{"formula": "dissociation of adsorbed SiCl₂ into adsorbed SiCl and Cl on the N-covered, Si-terminated Mo₃Si(110) surface (14.8 N nm⁻²)", "case": "1.35 nm² cell", "xc": "rev-vdW-DF2", "remark": "the layer has a lower arrangement that the search missed; the surface itself rearranges; may include a further rebuilding of the surface", "stretched Cl-Si bond length in the TS geometry (bond breaking) [Å]": 2.70, "absolute value of the transition-state imaginary frequency, frozen slab [cm⁻¹]": 120, "net adsorbate charge at the transition state from Bader analysis [e]": -0.35, "ZPVE correction to the forward barrier height [eV]": -0.02}